DFT results

palmierite-type Ba3P2O8(0001) with a fcc Rh(111) overlayer, coincidence cell 2; r2SCAN+rVV10; shortest distance across 3.03 Å; interface dipole 1.69 eV
triclinic Nb2Se9(001) with a cubic Cu3Au(100) overlayer; r2SCAN+rVV10; shortest distance across 2.35 Å; interface dipole -0.652 eV
Fm-3m Ag(111) on I-42m Cu2CdSnTe4(101), fit 3; r2SCAN+rVV10; shortest distance across 2.76 Å; interface dipole -0.307 eV
P63/mmc AlTi4N3(0001) on F-43m InAs(110), fit 3; r2SCAN+rVV10; shortest distance across 2.45 Å; interface dipole 0.649 eV
rhombohedral NaYS2(10-14) with a hexagonal Mg(0001) overlayer; r2SCAN+rVV10; shortest distance across 2.58 Å; interface dipole 0.701 eV
rhombohedral Te4O9(0001) with a tetragonal V3B2(110) overlayer; r2SCAN+rVV10; shortest distance across 1.71 Å; interface dipole -0.883 eV
Fm-3m Au(110) on C2/c YNbO4(22-1), fit 2; r2SCAN+rVV10; shortest distance across 2.24 Å; interface dipole 0.232 eV
benitoite-type BaTiSi3O9(0001) with a hexagonal AuSn(10-10) overlayer; r2SCAN+rVV10; shortest distance across 1.99 Å
SiO2(101) [I-42d] with a hexagonal NdGa2(0001) overlayer, coincidence cell 3; r2SCAN+rVV10; shortest distance across 2.19 Å
orthorhombic Ag2SO4(001) with a fcc Pt(111) overlayer; r2SCAN+rVV10; shortest distance across 2.13 Å; interface dipole 0.0883 eV
sillenite Bi12GeO20(110) with a hexagonal WC(10-10) overlayer; r2SCAN+rVV10; shortest distance across 2.61 Å; interface dipole 0.347 eV
orthorhombic KCuO2(110) with an α-Al(110) overlayer; r2SCAN+rVV10; shortest distance across 1.77 Å; interface dipole 1.41 eV
monoclinic LuTaO4(11-1) with a tetragonal Mn2Au(001) overlayer; r2SCAN+rVV10; shortest distance across 1.87 Å; interface dipole 0.0911 eV
cubic InP(110) with a cubic FeCo(110) overlayer; r2SCAN+rVV10; shortest distance across 2.32 Å; interface dipole 0.546 eV
orthorhombic Ag2SO4(001) with a CsCl-type TmTl(111) overlayer; r2SCAN+rVV10; shortest distance across 2.08 Å; interface dipole -2.59 eV
monoclinic ZnV2O6(001) with a hexagonal Zr(10-10) overlayer; r2SCAN+rVV10; shortest distance across 2.02 Å; interface dipole -0.820 eV